| Crystal | Space group | Method | Assured hole density-of-states effective mass (HSE06) [m_0] | Average in-plane hole effective mass (HSE06) [m_0] |
|---|---|---|---|---|
| TeSe₄ | No. 9 | HSE06 | 2.45 | 0.585 |